Computed values

formula	space group	case	method	remark	theoretical E_g [eV]	measured
kyanite (Al2SiO5)	-	+3% [001] uniaxial strain, lateral dimensions fixed	HSE06@PBE	-	7.35	unstrained Al2SiO5 (kyanite, P-1): band gap = 9.4 eV (300 K, normal-incidence specular reflectance)
AuNa2KO2	I4mm, #107	-	HSE06 hybrid DFT	doubtful: the step to a band edge, which was taken from another method's bands, may not hold here	3.32	-